CaMn2F6 (P4_2/mnm, No. 136) by r2SCAN+U -> bulk modulus 86 GPa
ZrMoSi (Pnma, No. 62) by r²SCAN -> theoretical band gap 0.0 eV
KLaO2 (R-3m, No. 166) by r²SCAN -> binding energy of a hydrogen-like donor 80.76 meV, orbital radius of a hydrogen-like donor 5.5 Å, static permittivity that screens a point charge 17.0
Ca5Ge3O11 (C2/m, No. 12) by HSE06 -> theoretical band gap 5.2 eV
Zn4Se3S (P-43m, No. 215), gap: G0W0, wavelength: 589, thickness: 500 by r²SCAN -> theoretical Kane energy of the transition across the least direct gap 11.94 eV
NaTiO(AsO4) (P2_1/c, No. 14) by r2SCAN+rVV10 -> formation energy -2.4 eV per atom
TiGe4O10 (P-1), (112) surface by r²SCAN -> surface energy 0.9 J/m²
BaPt3Cu2(21-31) (P6/mmm, No. 191) by r²SCAN -> work function 4.0 eV